Calculated properties

| Crystal | Symmetry | Case | Method | Theoretical gap at face [eV] |
|---|---|---|---|---|
| GdPtSb | F-43m, #216 | (110) facet, top layer GdPtSb, then GdPtSb | DFT (r2SCAN) | 0.00 |
| Ag5(PO4)Se | P4/nmm | (100) surface, ending in 2 Ag over O | DFT (r2SCAN) | 0.62 |
| YBO2Se | Cmc2_1, #36 | (110) facet, top layer Se, then Y | DFT (r2SCAN) | 2.77 |
| LaMg2NbN4 | Pmn2_1, #31 | (110) facet, top layer La, then N | DFT (r2SCAN) | 2.28 |